First-principles data

At the r2SCAN+rVV10 level, BaPb₂F₆ (space group Immm, #71) shows a volume of 17.8 Å^3/atom.
According to PET-OMat-S (machine-learned potential), GaBNSb (space group Cm) has a volume of 15.6 Å^3/atom.
At the hybrid DFT (HSE06) level, FeRh₃Al₂ (space group P4/mmm, #123) shows an elastic constant C13 of 164.8 GPa, an elastic constant C33 of 330.5 GPa, an elastic constant C44 of 120.0 GPa, a maximum local spin moment of 3.718 μ_B, a Poisson's ratio (Voigt–Reuss–Hill average) of 0.303 and a longitudinal sound speed in the polycrystalline material of 6.288 km s⁻¹.
At the PBEsol+D3 level, SiGeO₄ (space group Cc, #9) ((001) biaxial strain, ε = -0.8%) shows a computed band gap of 4.77 eV.
At the DFT-PBEsol level, NaBa₂AgBr₆ (space group R3, #146) shows a CBM effective mass of 0.35 mₑ.
At the optB88-vdW level, Pd₂P (space group Fm-3m, #225) shows a mean density of states in a window of roughly ±0.2 eV centred on E_F of 0.693 states/eV per atom and an average band velocity magnitude at E_F of 5.678 10⁵ m/s.
According to DFT-PBEsol, TlHSnF6 (space group P1) (remark: doubtful) has a unit-cell edge length b of 5.473 Å and a c-axis lattice parameter of 5.900 Å.
According to PET-OMat-S (machine-learned potential), Co₃IrSb₄TeSe₃ (space group R3, #146) has an enthalpy of formation of -0.31 eV/atom.